First-principles data

Formula	Space group	System	Method	Remark	Computed band gap [eV]
indium palladium mercury chloride In2PdHg2Cl8	C2/m, #12	-	DD-r2SCANH	-	2.83
intermetallic IrNiCuAl	P4mm, #99	-	DFT (PBEsol)	-	0.00
MgAg2MoSe4	I-4	-	PBEsol+SOC	not the ground state	0.00
HfS3Se5Zr3	Cm, #8	+3% shear strain between [010] and [100]	HSE06+D3	-	1.10
cesium aluminum telluride CsAlTe2	Immm, #71	at 8 GPa	HSE06 hybrid DFT	-	1.74
C5H8Te3	C2/c, #15	at 2 GPa	DFT-LDA	-	0.80
aluminium monoxide	Imm2, #44	on the lattice of GaO	mBJ	-	3.85
hafnium zirconium nitride Hf2Zr3N4	P-3m1, #164	-1.5% biaxial strain in the (0001) plane	DFT (PBEsol)	-	0.00